Simulation summary

r²SCAN gives YHf2N [P6_3/mmc] a shear elastic modulus of 55 GPa and a Young's modulus E of 141 GPa.